* R-3m AgInO2(01-12) on Fm-3m SrS(100): r²SCAN+rVV10 with HSE06 band edges valence band offset E_v(AgInO₂) − E_v(SrS) -0.107 eV, conduction band offset E_c(AgInO₂) − E_c(SrS) -1.91 eV
* I-42d AgInS2(110) on Fd-3m Ge(110): r²SCAN+rVV10 with HSE06 band edges valence band offset E_v(AgInS₂) − E_v(Ge) -1.38 eV, conduction band offset E_c(AgInS₂) − E_c(Ge) -0.602 eV
* P-4m2 Si3Ge(210) [diamond structure (310)] on R-3m KNdS2(10-14): r²SCAN+rVV10 with HSE06 band edges (remark: 4f levels left out) valence band offset E_v(Si₃Ge) − E_v(KNdS₂) 1.65 eV, conduction band offset E_c(Si₃Ge) − E_c(KNdS₂) -0.602 eV
* film of KBr(100) (Fm3̄m) on Si₂N₂O(010) (Cmc2₁): r²SCAN+rVV10 with HSE06 band edges valence band offset E_v(KBr) − E_v(Si₂N₂O) -0.347 eV, conduction band offset E_c(KBr) − E_c(Si₂N₂O) -1.48 eV